First-principles data

uncovered (111) face of rhodium, surface Rh atom (bonded to 9 Rh, and to C and Co of the adsorbate; 0.2 Å above the adsorbate-free surface's top heavy atom; one of 2 alike) beside reacted Co(CO)3(NO) (split into C2CoNO3 (on Rh) and CO (on Rh)), coverage 1.01 per nm² by r2SCAN+rVV10 (remark: other products may be lower) → shortest bond length Rh-Rh 2.65 Å, longest bond length Rh-Rh 2.81 Å, bond length Rh-C (to the adsorbate) 1.95 Å, bond length Rh-Co (to the adsorbate) 2.52 Å